Simulation summary

CHCCCHC adsorbed on Ir(100) / rev-vdW-DF2 (remark: this method missed its lab check) / formation energy (against CH4(g) and H2(g)) 5.42 eV
Rh(cod)Cp adsorbed on Rh(111) precovered with 7.6 CO per nm², 1.57 nm² cell, cod: 1,5-cyclooctadiene / r2SCAN+rVV10//rev-vdW-DF2 (remark: the same calculation in rev-vdW-DF2 missed its lab check on clean surfaces; the slab's lower magnetic state isn't used) / formation energy (against Rh(cod)Cp(g)) -2.95 eV / change in adsorption energy from the clean surface (positive if weaker) -1.02 eV
SiHCl2 adsorbed on the Si-terminated Mo3Si(110) surface pre-covered by 7.4 Br nm⁻², simulation cell of 1.35 nm² in the surface plane / r2SCAN+rVV10//rev-vdW-DF2 (remark: the same calculation in rev-vdW-DF2 missed its lab check on clean surfaces; an adsorbed state may be short-lived) / formation energy (against HCl(g), SiH4(g) and H2(g)) -0.86 eV / change in adsorption energy from the clean surface (positive if weaker) 2.04 eV
one extra H2O molecule (intact or dissociated into two OH groups) in amorphous In-Ga-Zn-O (In:Ga:Zn = 1:2:1), at a site beside a void where it rests at charge 0 as two hydroxyls, with O bonded to Ga at 1.96 Å, Ga at 1.98 Å, and O bonded to In at 2.22 Å, In at 2.27 Å, In at 2.28 Å, Fermi level at the conduction band minimum, against water vapour / HSE06 (relaxed in HSE06) (remark: a learned potential made the glass; not checked against measurements, and a related check on crystals missed; without dispersion; one site in one model) / formation energy (charge 0) -1.47 eV
Si replacing Al near the interface of an amorphous Al2O3 layer on amorphous SiO2, 1.7 Å into the amorphous Al2O3 from interface 2, at a site bonded to 4 O, Fermi level at the VBM of amorphous Al2O3, against Si and fcc Al / r2SCAN meta-GGA (remark: one site in one model; not checked against measurements) / formation energy (charge 0) 3.13 eV
AlH(CH3)_ad on the Al3Sc(111) facet terminated by both Al and Sc and already bearing I adatoms at an areal density of 5.2 nm⁻², simulation cell of 1.16 nm² in the surface plane / optB88-vdW//rev-vdW-DF2 (remark: the same calculation in rev-vdW-DF2 missed its lab check on clean surfaces) / formation energy (against Al(s) and CH4(g)) -0.15 eV
Cp adsorbed on Al/Cu-terminated θ-CuAl2(101) / rev-vdW-DF2 (remark: this method missed its lab check) / formation energy (against CH4(g) and H2(g)) 5.19 eV
SiH3 on Ni/Si-terminated NiSi(111) in the presence of preadsorbed CH2CHCH2 (1.7 × 10¹⁴ cm⁻²), simulation cell of 1.16 nm² in the surface plane / rev-vdW-DF2 (remark: this method missed its lab check on clean surfaces) / formation energy (against SiH4(g) and H2(g)) -0.87 eV / change in adsorption energy from the clean surface (positive if weaker) 0.01 eV
Ru(cyclo[CH2CHCHCHCHCH]) adsorbed on Ru(10-15) precovered with 11.8 O atoms per nm², simulation cell of 1.35 nm² in the surface plane / RPBE//rev-vdW-DF2 (remark: the same calculation in rev-vdW-DF2 missed its lab check on clean surfaces; the layer rearranges into a higher form than its reference, and a lower one may exist; the search may have missed a lower arrangement of the layer) / formation energy (against Ru(s), CH4(g) and H2(g)) 8.12 eV
interstitial H near the amorphous Al2O3/β-Ga2O3(-201) interface, 4.7 Å into the amorphous Al2O3 from interface 1, bonded to 1 O at charge +1, bonded to 2 Al at charge -1, Fermi level at the VBM of β-Ga2O3, against H2 molecules / HSE06 hybrid DFT (remark: one site in one model; not checked against measurements) / formation energy (charge 0) 2.79 eV / formation energy (charge -1) 6.19 eV
CHOH adsorbed on Mo(110) with a precoverage of 3.6 PF3 nm⁻², simulation cell of 1.12 nm² in the surface plane / optB88-vdW//rev-vdW-DF2 (remark: the same calculation in rev-vdW-DF2 missed its lab check on clean surfaces) / formation energy (against CH4(g), H2O(g) and H2(g)) 0.72 eV
interstitial H near the interface of SiO2 on 4H-SiC(11-20), 0.1 Å into the amorphous SiO2 from interface 1, bonded to 1 C at charge +1, bonded to 2 Si at charge -1, Fermi level at the VBM of 4H-SiC, against H2 molecules / HISS (remark: one site in one model; its depth differs with its charge; not checked against measurements) / formation energy (charge -1) 4.46 eV
SiClN(CH3)2 on the Co/Si-terminated (110) surface of CoSi2 / rev-vdW-DF2 (remark: this method missed its lab check) / formation energy (against CH4(g), NH3(g), SiH4(g), HCl(g) and H2(g)) -0.45 eV